Calculated properties

We ran r2SCAN meta-GGA on rhombohedral Ba₂BiTaO₆ and found that its energy relative to the Pmm2 structure is -132.6 meV/atom.